r²SCAN+rVV10 run on OH-terminated α-cristobalite SiO₂(101) with 4.9 single Si-OH groups per nm², band of the bend of OH bonded to Si (mixed with the Si-O stretch of OH bonded to Si; one mode per cell) at the reacting site before the step O-MoCl4* + SiH4 → O-MoHCl3* + SiH3Cl (earlier: MoCl5 binds at O-H and loses Cl as HCl), simulation cell of 1.6 nm² (remark: not checked against measurements) finished: infrared band strength per cell for out-of-plane polarisation = 5.4 km/mol